DFT results

open-framework silicon (Si24) (space group Cmcm, no. 63), [010], [001] shear strain component = +2.25%; r2SCAN meta-GGA (remark: without LO-TO splitting); highest zone-center phonon 535 cm⁻¹; vs experiment: unstrained Si (diamond, Fd-3m): highest zone-centre phonon = 15.56 THz, or 519 cm⁻¹ (Raman spectroscopy)
orthorhombic Ga2In2BN5 (space group Imm2, no. 44); HSE06 hybrid DFT (remark: without LO-TO splitting); highest zone-center phonon 906 cm⁻¹
monoclinic Ir2CoNi (space group C2/m, no. 12), +1.5% axial strain in the [100] direction; GGA-PBEsol (remark: without LO-TO splitting); highest zone-center phonon 255 cm⁻¹
rhombohedral B5P3AsSb (space group R3m, no. 160), [1-100], [0001] shear strain component = +5.4%; PET-OMat-S (machine-learned potential) (remark: without LO-TO splitting); highest zone-center phonon 781 cm⁻¹
tetragonal YHfZn4 (space group P4/mmm, no. 123); PET-OMAD-S (machine-learned potential) (remark: without LO-TO splitting); highest zone-center phonon 187 cm⁻¹
hafnium lead carbide MAX phase, +0.75% isotropic strain within the (0001) plane; GGA-PBEsol (remark: without LO-TO splitting); highest zone-center phonon 592 cm⁻¹
rhombohedral CsGaS2 (space group R-3m, no. 166); GGA-PBEsol (remark: without LO-TO splitting); highest zone-center phonon 304 cm⁻¹
tetragonal ordered Cd0.5Hg0.5S (space group I-42d, no. 122), +1.5% isotropic strain within the (100) plane; SevenNet-0+D3(BJ) (machine-learned potential) (remark: without LO-TO splitting); highest zone-center phonon 278 cm⁻¹
MgCu2GeSeTe3 (space group Cm), on the lattice of MgCu2SiSeTe3; GGA-PBEsol (remark: without LO-TO splitting); highest zone-center phonon 282 cm⁻¹
Al6N5P (space group P31m), +2.4% biaxial strain in the (0001) plane; GGA-PBEsol (remark: without LO-TO splitting); highest zone-center phonon 682 cm⁻¹
cubic inverse perovskite Ca3GeO; SOGGA11 (remark: without LO-TO splitting); highest zone-center phonon 305 cm⁻¹
trigonal CsSrBiBr6 (space group P312, no. 149), ε_biax = +1.6% in the (11-20) plane, all other strains zero; r2SCAN meta-GGA (remark: without LO-TO splitting); highest zone-center phonon 156 cm⁻¹
trigonal V3WSi2C2 (space group P3m1, no. 156); PET-OMat-S (machine-learned potential) (remark: without LO-TO splitting); highest zone-center phonon 646 cm⁻¹
PbBr3 (space group C2/m), +2.25% shear strain between [100] and [010]; rev-vdW-DF2 (remark: without LO-TO splitting); highest zone-center phonon 214 cm⁻¹
orthorhombic ordered Hg0.25Zn0.75Se0.25Te0.75 (space group Pmm2, no. 25), [100], [010] shear strain component = +3.38%; HSE06 hybrid DFT (remark: without LO-TO splitting); highest zone-center phonon 191 cm⁻¹
cubic ordered MgZn0.25Cd0.75In (space group P-43m, no. 215); GGA-PBEsol (remark: without LO-TO splitting); highest zone-center phonon 205 cm⁻¹
trigonal Ag2HfP2 (space group P-3m1, no. 164); HSE03 (remark: without LO-TO splitting); highest zone-center phonon 299 cm⁻¹
CuAu-ordered Ga0.5Al0.5N; GGA-PBEsol (remark: without LO-TO splitting); highest zone-center phonon 687 cm⁻¹
tetragonal La3O4Cl (space group P4/mmm, no. 123); r2SCAN meta-GGA (remark: without LO-TO splitting); highest zone-center phonon 526 cm⁻¹
monoclinic Hf2ZrS2Se4 (space group C2/m, no. 12), -2% isotropic strain within the (001) plane; rVV10 (remark: without LO-TO splitting); highest zone-center phonon 300 cm⁻¹
cubic Al3BN4 (space group P-43m, no. 215), 6 GPa; DFT-LDA (remark: without LO-TO splitting); highest zone-center phonon 794 cm⁻¹
tetragonal Ti3ReNi2 (space group P4/mmm, no. 123), +1.5% axial strain in the [100] direction; GGA-PBEsol (remark: without LO-TO splitting); highest zone-center phonon 309 cm⁻¹
orthorhombic Al2S2Se (space group Immm, no. 71); rev-vdW-DF2 (remark: without LO-TO splitting); highest zone-center phonon 385 cm⁻¹
β-beryllium nitride, +1.2% isotropic strain within the (0001) plane; PET-OMAD-S (machine-learned potential) (remark: without LO-TO splitting); highest zone-center phonon 1099 cm⁻¹